With HSE06-D3(BJ)//r2SCAN+rVV10 with a ωB97M-V cluster correction, we obtain for the reaction NH2* + aniline → NHPh* + NH3 (surface group's replacement) on α-cristobalite SiO2(101) with 4.9 NH2 per nm² (1.63 nm² cell) (remark: not checked against measurements; the surface is metastable, as it has a lower form) a barrier height ΔE‡ referenced to the adsorbed reactant state of 1.69 eV, an E_TS relative to the separated reactants of 0.92 eV, a reverse barrier from the adsorbed products of 1.66 eV and an overall ΔE‡ including the desorption step (greatest rise from any state to any that follows it) of 1.69 eV.
Calculations on the reaction Hf(MeCp)2Me(OMe) → Hf(MeCp)2(OMe)* + Me* (opening one of the surface's Si-Si bonds; Hf(MeCp)2Me(OMe) = methoxo(methyl)bis(methylcyclopentadienyl)hafnium) on Si(100)-(2×1), with one H on each dimer atom (1.18 nm² cell) with optB88-vdW//r2SCAN+rVV10 (remark: r2SCAN+rVV10 missed its lab check on barriers; from a constrained structure, not a true saddle) yield a transition-state energy relative to the adsorbed state of 1.38 eV and a TS energy relative to separated reactants of 0.47 eV.
With r2SCAN+rVV10, we obtain for the etch step *Hf + *OH + HBr(g) → *Hf-Br + H2O(g) (HBr turning OH into H2O) on amorphous HfO2 with an OH coverage of 6.7 nm⁻² (surface area of 1.19 nm² per cell) (remark: not checked against measurements; no saddle was found; one patch of a glass that a learned potential made; the barrier from the intact adsorbed state is unknown) a forward activation energy, relative to the initial state (IS) of 0.00 eV and an E_a,overall (largest rise from any state to a later one, incl. desorption) of 0.66 eV.
With r2SCAN+rVV10, we obtain for the reaction Be (adatom) + Ga (top layer) → Be (top layer) + Ga (adatom) (an adatom's exchange into the top layer) on clean (10-10)-oriented GaN surface (A = 1.32 nm² per surface cell) (remark: not checked against measurements) a ΔE‡ of 0.47 eV and a reverse activation energy of 2.33 eV.